DFT results

Task: estimate the Boltzmann equation in r²SCAN result for stannite Cu2ZnGeS4 [I-42m].
Answer: wave-like tunneling fraction of the lattice thermal conductivity at 300 K from the Boltzmann transport equation with r2SCAN 1.78 %, highest-to-lowest directional ratio of lattice thermal conductivity κ_l at 300 K obtained by solving the BTE with r2SCAN force constants 1.15, κ_lat along the lowest-conductivity axis (T = 300 K, BTE, r²SCAN) 8.39 W/m-K, ⟨Γ/ω⟩ (phonon BTE, r2SCAN, 300 K) 2.40 % and isotropic average of the lattice thermal conductivity at 300 K at the r2SCAN level 9.2 W/m-K

Task: estimate the PET-MAD, anharmonic (SCPH), static frequency at 300 K, on a structure that the potential relaxed and DFT didn't result for Sc3SnO [#127] (temperature: 300).
Answer: static ω(Γ) of the lowest optical branch at T = 300 K (SCPH, MLIP) 161 1/cm

Task: estimate the DFT (r2SCAN) result for Li4Zn3Ga [#115].
Answer: elastic shear modulus 36 GPa and Young's modulus 87 GPa

Task: estimate the DFT (r2SCAN) result for Zr3Al2N (221) [#213].
Answer: specific surface energy 1.8 J/m2

Q: What does hybrid DFT (HSE06) give for stannite Cu2BeSnS4?
A: The calculated direct band gap is 1.29 eV, the density is 4.30 g/cm³ and the E_hull (compound itself excluded from the hull) is 8 meV/atom.

Q: What does r²SCAN+rVV10 give for Ag2HgSnTe2Se2 [#5]?
A: The V/N is 30 Å³ per atom.

Q: What does hybrid DFT (HSE06) give for Ag2MgSiS4 [Pc]?
A: The calculated band gap is 3.2 eV.

Q: What does Boltzmann equation in r²SCAN give for NaZn2GaTe4 [#121]?
A: The wave-like tunneling fraction of the lattice thermal conductivity at 300 K from the Boltzmann transport equation with r2SCAN is 3.90 %, the highest-to-lowest directional ratio of lattice thermal conductivity κ_l at 300 K obtained by solving the BTE with r2SCAN force constants is 1.15, the κ_lat along the lowest-conductivity axis (T = 300 K, BTE, r²SCAN) is 1.90 W/m-K, the ⟨Γ/ω⟩ (phonon BTE, r2SCAN, 300 K) is 1.76 % and the isotropic average of the lattice thermal conductivity at 300 K at the r2SCAN level is 2.1 W/m-K.

Q: What does DFT (r2SCAN) give for CaCd2O3 [Immm]?
A: The r2SCAN Boltzmann-transport lattice thermal conductivity κ_l along the best-conducting direction at 300 K is 9.54 W/m-K.

Task: estimate the DFT-PBEsol result for ordered CuGaTe1.5S0.5 [#5] (temperature: 300).
Answer: κ_L along the c axis at 300 K from the phonon BTE with PBEsol 8.11 W/m-K

Q: What does r²SCAN+rVV10 give for ordered Ga0.8Al0.2Sb [#44]?
A: The BTE-calculated LTC along the a axis at 300 K using r2SCAN is 35.52 W/m-K, the lattice contribution to the thermal conductivity along b at 300 K (Boltzmann transport, r2SCAN meta-GGA) is 28.55 W/m-K, the κ_ph ∥ c (300 K, BTE, r2SCAN) is 32.20 W/m-K, the κ-weighted median phonon MFP (r2SCAN, BTE, 300 K) is 806.7 nm, the lattice contribution to the thermal conductivity at 300 K (directional average, single isotope per element, r2SCAN + BTE) is 32.73 W/m-K and the τ_4ph⁻¹/τ_tot⁻¹ for heat-carrying modes (r2SCAN-BTE, T = 300 K) is 22.1 %.

Task: estimate the DFT (r2SCAN) result for Ca3Al2O6 [R3c].
Answer: net spin moment 0.0 μB/atom